{"formula": "a-SiO₂ slab with a surface OH concentration of 4.1 per nm²", "case": "reaction O-H* + O-Ga(NMe2)2* → (O)2Ga(NMe2)* + HNMe2 (later ligand exchange; following O-H* + Ga(NMe2)3 → O-Ga(NMe2)2* + HNMe2; the grafted Ga is bonded to one O and one OH of the surface), computational cell spanning 1.45 nm^2", "xc": "HSE06-D3(BJ)//r2SCAN+rVV10 with a ωB97M-V cluster correction", "remark": "r2SCAN+rVV10 missed its lab check on barriers; one patch of a glass that a learned potential made; the starting surface has a lower form", "activation energy measured from the first image of the path [eV]": 0.05, "reverse barrier height measured from the adsorbed product state [eV]": 0.14}